First-principles data

BLYP gives Co1 Ge1 Ni1 Si1 V2 (space group #24) (remark: doubtful: it includes the strain energy of another functional's geometry) an energy of mixing from V2CoNiSi2 and V2CoNiGe2 in the P-4m2 structure of -2.285 meV/atom.